Simulation summary

formula; symmetry; case; functional; theoretical Eg [eV]; lab value
tetragonal TlS; I4/mcm; at 2 GPa; HSEsol; 0.89; TlS (I4/mcm) at ambient pressure: band gap 0.9 eV
fluorite-type SiO₂; -; -; r2SCAN; 2.49; SiO2 (phase not stated): band gap 9.0 eV (300 K)
Ga₄TeSe₂S; P3m1; P3m1 chemical order, 12% hetero-pairs; PBE0@PBE; 1.68; -
In3Ag5O4; C2/m; -; PBEsol; 0.00; -
Pb₂TiO₄; I4/mmm; -; HSEsol; 2.35; -
Pb5Ge7; P3; on the lattice of Sn5Ge7; LDA; 0.00; -
In2SeS; Pm; -; r²SCAN+D3(BJ); 1.09; -
La4B2N5; C2/m; +0.8% uniaxial strain along [100]; PBEsol; 0.00; -